Calculations on the band of the symmetric C-H stretch of CH2 bonded to C and N (mixed with the symmetric C-H stretch of CH3 bonded to C; 2 modes per cell) at the reacting site after the step O-SiMe3* + SiH2(NEt2)2 → O-SiH2(NEt2)* + SiMe3(NEt2) (earlier: SiMe3(NMe2) binds at O-H and loses NMe2 as HNMe2) on α-cristobalite SiO2(101) with a single-silanol density of 4.9 nm⁻² (1.6 nm² supercell) with DFT-PBEsol (remark: such values missed their lab check in r2SCAN+rVV10; the product may have lower forms) yield a harmonic band position averaged over modes with intensities as weights of 2951 cm^-1.